Simulation summary

1. CoNiSi2 [No. 26], (010) facet, 5.8 Å thick film: r2SCAN meta-GGA electronic DOS in a window of about ±0.2 eV centered on the Fermi energy 0.696 states/eV per atom
2. YPt2Al [No. 166], (11-20) facet, 6.5 Å thick film: MS-PBEl electronic DOS in a window of about ±0.2 eV centered on the Fermi energy 0.484 states/eV per atom
3. CaNiIn2, thin (001)-oriented layer, thickness ≈ 8 Å, Sn substituted for the outermost In: r2SCAN meta-GGA electronic DOS in a window of about ±0.2 eV centered on the Fermi energy 0.631 states/eV per atom
4. CaRuO3 [Pnma], (001) surface, 5.3 Å film: DFT (PBEsol) electronic DOS in a window of about ±0.2 eV centered on the Fermi energy 0.637 states/eV per atom, spin polarization near EF -17.52 %
5. SrMg5In6 [Cmmm], (010) surface, 7.1 Å film: DFT (PBEsol) electronic DOS in a window of about ±0.2 eV centered on the Fermi energy 0.552 states/eV per atom
6. ordered GaP0.5Sb0.5 [No. 12]: DFT-LDA electronic DOS in a window of about ±0.2 eV centered on the Fermi energy 0.427 states/eV per atom, average band velocity magnitude at EF 9.105 10⁵ m/s
7. V3W6Cr2 [No. 12], (110) facet, 12.7 Å thick film: DFT (PBEsol) electronic DOS in a window of about ±0.2 eV centered on the Fermi energy 0.686 states/eV per atom
8. MnPt3Cu [No. 63], (110) facet, 7.6 Å thick film: DFT (PBEsol) (remark: not the ground state) electronic DOS in a window of about ±0.2 eV centered on the Fermi energy 0.870 states/eV per atom, spin polarization near EF 24.45 %, largest on-site spin moment 3.861 μB
9. TiPt [P4/mmm], (110) surface, 9.8 Å film: DFT (PBEsol) electronic DOS in a window of about ±0.2 eV centered on the Fermi energy 1.370 states/eV per atom
10. Y4Ga2O [I4/mmm], (100) surface, 6.7 Å film: r2SCAN+D3(BJ) electronic DOS in a window of about ±0.2 eV centered on the Fermi energy 0.940 states/eV per atom
11. NbNi [No. 123], (110) facet, 13.4 Å thick film: WC electronic DOS in a window of about ±0.2 eV centered on the Fermi energy 1.018 states/eV per atom
12. Sc2MnGe2 [No. 127], (100) facet, 13.0 Å thick film: DFT (PBEsol) (remark: not the ground state) electronic DOS in a window of about ±0.2 eV centered on the Fermi energy 0.921 states/eV per atom, spin polarization near EF -34.40 %, largest on-site spin moment 3.302 μB